| Crystal | Space group | Theory | Result |
|---|---|---|---|
| Ca2Se3 | P-1 | HSE06 hybrid DFT | bulk modulus K 46 GPa |
| VZrInAl | P4mm | PET-OMAD-S (machine-learned potential) | G_VRH 54.50 GPa; E_VRH 141.1 GPa; c11 189.0 GPa; c12 67.47 GPa; c13 90.00 GPa; c33 158.8 GPa |